First-principles data

MgHfN2 in I41/amd / hybrid DFT (HSE06) / heat of formation -1.54 eV per atom
Ti53AlC27N27 in P1 / DFT (r2SCAN) / volume per atom 9.8 A^3/atom
(110) Ti3Zn2N surface in P4132 / DFT (r2SCAN) / WF 3.97 eV
Ba3Y2O6 in I4/mmm, Fe on Y's site / the study of a defect (r2SCAN, against HSE06's band edges) / defect formation energy for a midgap Fermi level, minimized over the allowed atomic chemical potentials 0.39 eV
CaFe2Si4O12 in C2, neutral vacant O site (VO) / r2SCAN+U / total magnetic moment difference (cell with one vacancy minus perfect cell) 0.00 μB
KSnBr2F in P21/m / DD-RSH-CAM / bandgap calculated with the DD-RSH-CAM functional 4.65 eV
IrAl5 in I4/mcm, (110) surface / DFT (r2SCAN) / WF 4.36 eV
Nb5N6 in P63/mcm / revTPSS / heat of formation -1.17 eV per atom
(211) Heusler Co2TaAl surface / DFT (r2SCAN) / surface formation energy 3.13 J m-2
NiAs-type BaO, H interstitial (H(i)) / the study of a defect (r2SCAN, against HSE06's band edges) / defect formation energy for a midgap Fermi level, minimized over the allowed atomic chemical potentials 0.58 eV
wurtzstannite Cu2HgGeS4 / DFT (r2SCAN) / bulk modulus K 76 GPa
Nb3As in Pm-3n, (110) surface / DFT (r2SCAN) / surface formation energy 1.90 J m-2
Cu2BeSiTe4 in I-42m / DFT (r2SCAN) / heat of formation -0.18 eV per atom
SnAs3 in R-3m / DFT (r2SCAN) / density ρ 5.84 g/cm3 / E_hull (compound itself excluded from the hull) 0 meV per atom / cohesive energy per atom 3.01 eV per atom / density of states at the Fermi energy 0.22 per eV per atom
LiScSi2O6 pyroxene in C2/c / G0W0 from r2SCAN / theoretical G₀W₀ gap 8.92 eV
monoclinic ZnP2, Zn-site Cu (CuZn) / the study of a defect in HSE06 (with r2SCAN's lattice and size correction) / donor ionisation energy E_C − E_D calculated with HSE06 1.30 eV / HSE06 defect acceptor level above the VBM 0.54 eV / depth of the deepest CTL from the closest band edge (HSE06 hybrid functional) 0.54 eV
orthorhombic CaZrO3 / r2SCAN, with faces that a learned potential relaxed and DFT didn't / 5 nm particle formation energy from slabs optimized with a machine learning potential rather than DFT -3.438 eV per atom
VO2(B) in C2/m / hybrid DFT (HSE06) (remark: the magnetic order is undecided) / largest site-resolved magnetic moment 0.80 μB / saturation magnetization 0.00 T / energy gain of the FM state over the most stable alternative spin configuration -1 meV per magnetic atom
CsTe4Se2 in P1 / r2SCAN+rVV10 / magnetic moment per atom 0.00 μB per atom
YMnSi2 in Cmcm / r2SCAN+rVV10 / density ρ 4.98 g/cm3 / cohesive energy per atom 5.03 eV per atom / density of states at the Fermi energy 0.272 per eV per atom
(010) Tl2Sr3O6 surface in Pbam / DFT (r2SCAN) (remark: with the H2O split) / H2O adsorption energy (ΔE_ads) at a cationic metal or metalloid center -1.41 eV / relative energy of adsorption ΔE_ad(CO) − ΔE_ad(H2O) at a surface metal or metalloid ion 1.07 eV
Mg2Cr3O8 in P63mc / hybrid DFT (HSE06) / heat of formation -2.20 eV per atom
(101) L10 VPt surface / DFT (r2SCAN) / surface formation energy 2.26 J m-2
Ni2PtCu in P4/mmm / DFT (r2SCAN) / magnetic moment per atom 0.42 μB per atom